- N8Sc5Ti3 [R-3m, no. 166], element: Ti: r2SCAN, harmonic single-axis r.m.s. atomic displacement √⟨u²⟩ of Ti at T = 298 K (r2SCAN meta-GGA) 0.059 Å
- C2N3Ti8 [R-3m, no. 166], element: Ti: r2SCAN, harmonic single-axis r.m.s. atomic displacement √⟨u²⟩ of Ti at T = 298 K (r2SCAN meta-GGA) 0.058 Å